Within DFT-HSE06, CsBiTe2 (R3m, no. 160) is found to have a formation energy from the elements of -0.7 eV atom⁻¹.